When AuPd2V (space group R-3m) is calculated with r2SCAN meta-GGA, the lattice constant a is 2.781 Å, the lattice constant c is 27.15 Å, the density is 12.62 g/cm³ and the mean distance to the nearest neighbour is 2.663 Å.